First-principles data

formula & functional & remark & 0 K thermochemical threshold energy [eV] \\
\hline
gas-phase EI fragmentation SeOBr + e⁻ → [SeO]⁺ + Br + 2e⁻ & ωB97M-V//ωB97X-D3(BJ) & not checked against measurements & 11.69 \\